{"formula": "zinc-blende boron monophosphide", "sg": "F-43m, cubic", "case": "Se at the P position (SeP)", "xc": "r²SCAN", "net atomic charge of Se from Bader analysis, defect charge state +1 [e]": -0.78}